First-principles data

| Compound | Symmetry | System | Theory | Remark | Highest Γ-point phonon frequency [cm⁻¹] |
|---|---|---|---|---|---|
| tetragonal Mo2Ag2Cu | #107 | - | r²SCAN | without LO-TO splitting | 223 |
| trigonal LaAgCdP2 | #156 | - | PBEsol | without LO-TO splitting | 282 |
| rhombohedral RbAuF6 | #166 | - | optPBE-vdW | without LO-TO splitting | 587 |
| Ca6S5Se | C2/m | -3% uniaxial strain along [100], other dimensions held | r²SCAN | without LO-TO splitting | 287 |
| trigonal NaTlCu2Te2 | #164 | - | PBEsol | without LO-TO splitting | 197 |
| monoclinic Sr2Sb2O5 | #12 | - | N12 | without LO-TO splitting | 653 |
| tetragonal AgCuHgGeSe4 | #82 | - | r²SCAN | without LO-TO splitting | 260 |
| half-Heusler HfPtGe | - | - | PBEsol | without LO-TO splitting | 184 |
| Ga2Al2N3P | Cmm2 | - | PET-OMAD-S (machine-learned potential) | without LO-TO splitting | 612 |
| rhombohedral GaIn4As3Bi2 | #160 | - | r²SCAN | without LO-TO splitting | 237 |
| monoclinic Mg5NbO6 | #12 | - | MACE-MPA-0 (machine-learned potential) | without LO-TO splitting | 570 |
| rhombohedral TiF | #166 | +2% biaxial strain in the (0001) plane | r2SCAN+D3(BJ) | without LO-TO splitting | 527 |